[r2SCAN+U] BaMo4(PO4)6 (P1): elastic shear modulus = 46 GPa, tensile modulus = 110 GPa
[r2SCAN+rVV10] CsGaSe3 (P21/c): elastic shear modulus = 7 GPa, tensile modulus = 19 GPa
[GGA-PBEsol] double perovskite lanthanum zinc titanate: elastic shear modulus = 69 GPa, tensile modulus = 181 GPa
[r²SCAN] NbRhSb (Pnma): elastic shear modulus = 64 GPa, tensile modulus = 171 GPa
[r²SCAN] La3Ge2Cl (C2/m): elastic shear modulus = 30 GPa, tensile modulus = 76 GPa
[r²SCAN] Mg2Zn3Te5 (C2): elastic shear modulus = 19 GPa, tensile modulus = 50 GPa
[r²SCAN] dithorium oxide phosphate (Cmce): elastic shear modulus = 36 GPa, tensile modulus = 100 GPa
[r²SCAN] CdSnSb2 (I-42d): elastic shear modulus = 20 GPa, tensile modulus = 52 GPa
[r²SCAN] Y3Ir3Zn (Cmcm): elastic shear modulus = 36 GPa, tensile modulus = 99 GPa
[r2SCAN+U] Li4Ni(PO4)2 (P21/c): elastic shear modulus = 29 GPa, tensile modulus = 72 GPa
[r2SCAN+rVV10] CsCuS3 (C2/c): elastic shear modulus = 11 GPa, tensile modulus = 28 GPa
[r2SCAN+rVV10] KHgSb (P63/mmc): elastic shear modulus = 17 GPa, tensile modulus = 41 GPa
[r2SCAN+rVV10] SrCuBi (P63/mmc): elastic shear modulus = 34 GPa, tensile modulus = 82 GPa
[r²SCAN] ferroelectric sodium nitrite: elastic shear modulus = 13 GPa, tensile modulus = 34 GPa
[r²SCAN] CoAl6Si2 (P-62m): elastic shear modulus = 69 GPa, tensile modulus = 169 GPa
[r²SCAN] Ni5Ir (C2/m): elastic shear modulus = 106 GPa, tensile modulus = 276 GPa